Computed values

Ge, (S_{Ge} + V_{Ge}) complex, at the measured lattice, charge -1, spin 1/2, about Cs symmetry, nucleus: Ge with 4 Ge at 2.45 to 2.49 Å, 4.33 Å from the atom with the most spin, mean of 2 alike
functional: r2SCAN on HSE06 geometries
remark: probably depends on the cell's size; sensitive to the k-mesh; the isotropic part lacks core polarization
isotropic ⁷³Ge hyperfine coupling a: -9.82 MHz
axial ⁷³Ge hyperfine coupling b (A∥ = a + 2b): -2.18 MHz